Formula  Symmetry  Functional  Result
ordered Ge0.125Si0.875  P-4m2  r2SCAN  elastic Debye temperature 599.1 K
Al7N2P3As2  R3m  HSE06  computed smallest direct gap 0.326 eV